First-principles data

We ran PBEsol on TiSiO4 in No. 65 (+0.75% biaxial strain parallel to (001)) (remark: without LO-TO splitting) and found that its ω_max(Γ) is 834 cm-1.
We ran r2SCAN on Cd2HgS3 in I-4m2 (-2% biaxial strain in the (001) plane) (remark: without LO-TO splitting) and found that its ω_max(Γ) is 292 cm-1.